First-principles data

Within ωB97X-D3(BJ), the transition state of the gas-phase protolysis MoO2(acac)2 + H2O2 → MoO2(acac)(OOH) + Hacac (singlet path; Hacac: acetylacetone (enol), acac: acetylacetonate) is found to have a breaking Mo–O bond length of 2.09 angstrom, a breaking-bond Mo-O MBO of 0.45, a breaking H–O bond length of 1.16 angstrom, a breaking-bond H-O MBO of 0.57, a forming Mo–O bond length of 2.07 angstrom and a Mo–O Mayer bond order (forming bond) of 0.61.
the intermediate of the aqueous MoO2(OH)-OMoO2OH + HF2⁻ reaction (Mo–O cleavage, MoO3 cluster model) (no further explicit waters, etchant at 1 mol/L, a path on which the metal first binds the new group; at this point: with the bond whole and a new group other than water on the metal) was studied in B3LYP-D4/C-PCM, where its Mo–O(leaving group) distance equals 1.866 angstrom, its Mo–F distance to the incoming group equals 1.899 angstrom and its ∠(new ligand–central atom–leaving group) equals 129 deg.
the gas-phase protolysis MoCp2Cl2 + CH3OH → Mo(CH3O)Cp2Cl + HCl was studied in ωB97X-D3(BJ), where its length of the newly formed Mo–O bond in the first product equals 2.01 angstrom, its Mayer bond order between the newly bonded Mo and O atoms in the first product equals 0.84, its partial atomic charge (Hirshfeld) on Mo in product 1 equals 0.56 e, its new H–Cl bond length in the second product equals 1.28 angstrom and its H-Cl Mayer BO (bond formed, product 2) equals 0.99.
Within B3LYP-D4/C-PCM, the first intermediate in the aqueous cleavage of the Mo-O bond of MoO2(OH)-OMoO2OH (a cluster model of MoO3) by H2SO4 (3 further explicit waters, etchant at 1 mol/L, its parts already together, a path on which the metal first binds the new group; at this point: with the bond whole and a new group other than water on the metal) is found to have a Mo–O(leaving group) distance of 1.894 angstrom.